Simulation summary

| compound | symmetry | case | observed | theory | remark | result |
|---|---|---|---|---|---|---|
| Cr2AlN | P63/mmc | - | - | HSE06 | - | magnetization M 1.44 μB/atom |
| ZrNiGe | P4/nmm | - | - | HSE06 | - | calculated VBM–CBM gap 0.00 eV |
| RbNaIrF6 | P312 | - | - | HSE06 | - | highest spin moment of any atom 0.636 Bohr magnetons |
| TaVAl6 | P4/mmm | - | - | r2SCAN | - | mean atomic volume 15.0 Å³ per atom |
| tetragonal RuCu2O5 | I4mm | - | - | rev-vdW-DF2 | - | unit cell dimension a 5.424 Å; mass density 3.836 g cm⁻³; ⟨dNN⟩ 1.852 Å; min. Cu–1NN distance 1.937 Å; maximum distance from Cu to its first-shell neighbors 1.937 Å |
| trigonal Ti3RuPt2Si3 | P3m1 | - | - | rMS-RPBEl | doubtful: the average over energy may be far from the value at the Fermi level itself, and can even change the other way | density of states N(E) averaged over approximately EF ± 0.2 eV 0.479 states/eV per atom |
| tetragonal Cs2CrClBr5 | I4mm | -2.4% biaxial strain in the (001) plane | - | HSE06 | - | calculated VBM–CBM gap 0.00 eV |
| ZnPbTe2 | P4/mmm | - | - | PBEsol | - | mean atomic volume 28.5 Å³ per atom |
| rhombohedral Pb2Nd2ZnW2O12 | R-3 | - | - | PBEsol | - | mass density 9.127 g cm⁻³; ⟨dNN⟩ 2.041 Å; unit cell dimension a 5.620 Å; length of lattice vector c 26.50 Å; ⟨d⟩ from the Nd site to its 9 NNs 2.524 Å |
| orthorhombic V2Ni5Pd5 | Pmmm | - | - | PET-OMat-S (machine-learned potential) | - | E_f -0.15 eV atom⁻¹ |
| tetragonal Ti3NbAl2 | P4/mmm | - | - | r2SCAN-L | - | E_f -0.28 eV atom⁻¹ |
| monoclinic Ba4RhP | C2/m | +0.8% biaxial strain in the (001) plane | - | MACE-MPA-0 (machine-learned potential) | - | mean atomic volume 48.5 Å³ per atom |
| cubic NiO (nickel monoxide) | Fm-3m | spins alternating (111) planes | NiO (Fm-3m): ordered moment 1.77 μB (for Ni) | r2SCAN | - | highest spin moment of any atom 1.525 Bohr magnetons |
| rhombohedral BaSrSbI | R3m | - | - | SevenNet-0 (machine-learned potential) | without LO-TO splitting | top zone-centre optical mode 121 cm^-1 |
| HfAu5Zn4 | P4/mmm | +1% biaxial strain in the (001) plane | - | PBEsol | - | density of states N(E) averaged over approximately EF ± 0.2 eV 0.389 states/eV per atom; average in-plane stress (tensile positive) 0.894 GPa |
| cubic MoMnIrGe | F-43m | +2% uniaxial strain along [001], other dimensions held | - | r2SCAN | doubtful | density of states N(E) averaged over approximately EF ± 0.2 eV 0.329 states/eV per atom; average Fermi velocity 3.006 10⁵ m/s; spin polarization near EF 81.38 %; highest spin moment of any atom 3.337 Bohr magnetons; orbital magnetic moment of the most magnetic element 0.048 Bohr magnetons; energy relative to the unstrained structure 5.310 meV per atom |
| monoclinic Cu2Bi2O7 | C2/m | - | - | WC | - | density of states N(E) averaged over approximately EF ± 0.4 eV 0.438 states/eV per atom |
| AlTaN2O | P4mm | at 10 GPa | - | r2SCAN | - | GH 56.53 GPa; Young's modulus E in the Hill approximation 148.6 GPa; C11 309.9 GPa; C12 113.9 GPa; C13 114.9 GPa |
| monoclinic RhAg3Cu4 | P2/m | - | - | PBEsol | - | mean atomic volume 13.7 Å³ per atom |
| MgNi5Sn | P4/mmm | on the lattice of MgPd5Sn | - | PBEsol | - | transverse elastic wave velocity in the polycrystal 1.921 km/s; Debye temperature from elastic constants 249.1 K |
| Hf4AuGeC2 | P-6m2 | -3% biaxial strain in the (0001) plane | - | r2SCAN | - | density of states N(E) averaged over approximately EF ± 0.2 eV 0.460 states/eV per atom; energy relative to the unstrained structure 30.67 meV per atom; average in-plane stress (tensile positive) -10.23 GPa |
| A15 Cr3Pt | - | +2.25% biaxial strain in the (111) plane | - | rSCAN | - | density of states N(E) averaged over approximately EF ± 0.2 eV 1.465 states/eV per atom |
| tetragonal Sr2HgSn | P4/mmm | P4/mmm order with 33% unlike pairs | - | PBEsol | doubtful | ΔE vs. Fm-3m order 63.91 meV per atom |
| tetragonal PbSnTe2 | P4/mmm | -2.25% biaxial strain in the (001) plane | - | MS-PBEl | - | mean atomic volume 31.7 Å³ per atom |
| monoclinic InCrO2 | C2/m | +1.5% biaxial strain in the (010) plane | - | HSE06 | - | magnetization M 0.00 μB/atom |
| tetragonal Fe2NiPb | P4/mmm | - | - | WC | - | E_f 0.39 eV atom⁻¹ |
| orthorhombic Sr3MnN3 | Cmcm | - | - | PBEsol | - | highest spin moment of any atom 1.500 Bohr magnetons |
| monoclinic C11H7N | P21 | at 1.5 GPa | - | r2SCAN+D3(BJ) | - | calculated direct band gap 2.699 eV |
| rhombohedral MgH12TeO9 | R3 | - | - | evGW0@r2SCAN | - | calculated direct band gap 7.280 eV |
| Pd2Pt2Ni3 | Cmmm | - | - | MACE-MPA-0 (machine-learned potential) | - | softest optical mode frequency at q = 0 (negative if unstable) -35.23 cm^-1 |
| Fe3Zn | Fm-3m | - | - | r2SCAN | without LO-TO splitting | top zone-centre optical mode 283 cm^-1 |
| tetragonal Y2AsBi | P4/mmm | - | - | MACE-MPA-0 (machine-learned potential) | - | GH 39.89 GPa; Young's modulus E in the Hill approximation 98.50 GPa; C11 111.9 GPa; C12 51.71 GPa; C13 20.67 GPa; C33 147.0 GPa |